Calculated properties

CdZn3S2Se2 (space group P-4m2), N substituting for S, 1 in 8 by r2SCAN meta-GGA -> unit cell dimension a 3.926 Å, cell parameter along the c axis 11.33 Å, mean dopant–neighbour distance over the 4 closest atoms 2.065 Å, relative change in mean atomic volume -3.103 %
Pt$_{4}$Zn$_{3}$Au (space group Fmm2) by r2SCAN+SOC -> calculated electronic band gap 0.0 eV
Sc3NiZn2 (space group Cmmm), (010) surface, 6.9 Å film by r2SCAN meta-GGA -> E$_{vac}$ − E$_{F}$ 4.0 eV
Ta$_{2}$Pt (space group I4/mcm) by DFT (PBEsol) -> D(E) averaged from about 0.2 eV below to about 0.2 eV above E$_{F}$ 0.708 states/eV per atom, shear modulus (VRH average) 111.7 GPa, VRH Young's modulus 292.4 GPa, C$_{11}$ 391.2 GPa, C$_{12}$ 219.7 GPa, C$_{13}$ 139.9 GPa